- In-Ga-Zn oxide (amorphous, 3:1:2 metal atomic ratio), O atom (bonded to 3 In and 1 Zn; 3.95 Å from the defect) at an O vacancy holding one H (charge +1; as H on metal; the missing O was bonded to 2 In, 1 Ga and 1 Zn; nearest metals In at 2.0 Å, In at 2.2 Å, Ga at 2.3 Å, Zn at 2.9 Å and Ga at 3.3 Å): LAK on r²SCAN geometries (remark: such values missed their lab check; a learned potential made the glass) quadrupole coupling C_Q of ¹⁷O 1.29 MHz
- a-InGaZnO₄ (cooling rate 3 K/ps), O atom (bonded to 2 In and 2 Ga; 2.75 Å from the defect) at interstitial H (charge -1; as H on metal; nearest metals Ga at 1.7 Å, Zn at 1.8 Å, Ga at 2.5 Å, In at 2.9 Å and In at 3.2 Å): HSE06 on r²SCAN geometries (remark: such values missed their lab check; a learned potential made the glass; usually not the lowest form at this charge) quadrupole coupling C_Q of ¹⁷O -1.05 MHz